With r2SCAN+rVV10, we obtain for the band of the bend of OH bonded to Hf and Si (one mode per cell) at the reacting site after the step O-H* + HfCl4 → O-HfCl3* + HCl on α-cristobalite SiO2(101) surface with 4.9 single silanol groups per nm² (cell area 1.6 nm²) (remark: not checked against measurements; the product may have lower forms) an IR band intensity per simulation cell (electric field along the surface normal) of 130 km/mol. With PBEsol, we obtain for the band of the Si-C stretch of CH3 bonded to Si (mixed with the wag of SiH2 bonded to C and Ge; one mode per cell) at the reacting site after the step SiH3CH3(g) → SiH2CH3* + H* (at neighbouring atoms of two dimers in one row (bare Ge and bare Ge)) on bare silicon (001) surface with a 2×1 reconstruction (cell area 2.4 nm²) (remark: not checked against measurements; the product may have lower forms) an IR band intensity per simulation cell (electric field along the surface normal) of 6.1 km/mol.